Simulation summary

Formula; Space group; Theory; Calculated band gap [eV]
P1 Rh2 Sr3; R-3c, rhombohedral; DFT-r2SCAN; 0.0
La8Nb7O22; Ccc2; DFT-r2SCAN; 0.0
Mn3 O16 Ti5; Cm, monoclinic; DFT-HSE06; 3.4
Ga5 Pd2 Sc4; P2/m, monoclinic; DFT-r2SCAN; 0.0